Formula & Symmetry & Theory & Remark & Magnetic moment per atom [μB/atom] \\
\hline
CuZr$_{6}$N$_{3}$ & P$\bar{3}$1m & rev-vdW-DF2 & - & 0.00 \\
Sm2Ti2O5S2 & I4/mmm & PBE & 4f moments left out & 0.00 \\
MgF2 & Im-3m & PBE & - & 0.00 \\
Be$_{2}$B$_{3}$ & I$\bar{4}$ & PBE & - & 0.00 \\
lead selenite & P2$_{1}$/c & PBE & - & 0.00 \\
CuAuTe$_{4}$ & P2/c & r2SCAN & - & 0.00 \\
Y$_{5}$Mo$_{2}$O$_{12}$ & C2/m & r2SCAN & - & 0.00 \\
LaOsI & P$\bar{3}$m1 & r2SCAN+rVV10 & - & 0.00 \\
Cd3As2 & Cmcm & r2SCAN+rVV10 & - & 0.00 \\
KMgFeF6 & Ima2 & r2SCAN+U & - & 0.00 \\
KBaFe$_{4}$P$_{4}$ & Cmmm & r2SCAN & - & 0.00 \\
ErRhSi & Pnma & r2SCAN & 4f moments left out & 0.00 \\
potassium tetrafluoromanganate(II) & I4/mmm & r2SCAN+U+rVV10 & - & 0.00 \\
Pt$_{2}$InSe$_{3}$ & R$\bar{3}$m & r2SCAN & - & 0.00 \\
Cs$_{5}$Au$_{3}$O$_{2}$ & Pbam & r2SCAN+rVV10 & - & 0.00 \\
CsUVO$_{6}$ & P2$_{1}$/c & r2SCAN & - & 0.00 \\
MgTi$_{3}$N & Pm$\bar{3}$m & r2SCAN & - & 0.00 \\
Co$_{2}$Al$_{2}$Si & P$\bar{4}$c2 & r2SCAN & - & 0.00 \\
Na2MnH2O & #9 & r2SCAN & - & 0.00 \\
CsRb$_{3}$NaAu$_{5}$ & P4mm & r2SCAN & - & 0.00 \\
AlMoO3 & R32 & r2SCAN+U & - & 0.60 \\
CH$_{3}$O$_{2}$N$_{3}$S & P$\bar{1}$ & r2SCAN+D4 & - & 0.00 \\
ArCuSe & P4/nmm & r2SCAN+D4 & - & 0.00 \\
EuCo$_{2}$Ge$_{2}$ & I4/mmm & r2SCAN & - & 1.39 \\
Lu$_{3}$Pt$_{4}$Si$_{4}$ & Immm & r2SCAN & - & 0.00 \\
cubic perovskite sodium magnesium fluoride & - & HSE06 & - & 0.00 \\
calcium chloride & P$\bar{3}$m1 & r2SCAN+rVV10 & - & 0.00 \\
Mn$_{3}$GeO$_{6}$ & R3 & PBE & - & 0.00 \\
Ba2CoMnO6 & P2/c & r2SCAN+U & - & 0.00 \\
double perovskite Tb$_{2}$NiMnO$_{6}$ & - & r2SCAN+U & 4f moments left out & 0.50 \\
Fe$_{4}$SiP & P$\bar{6}$ & r2SCAN & - & 1.31 \\
Cs$_{3}$FeO$_{5}$ & I4/mcm & r2SCAN+U & the magnetic order is undecided & 0.11 \\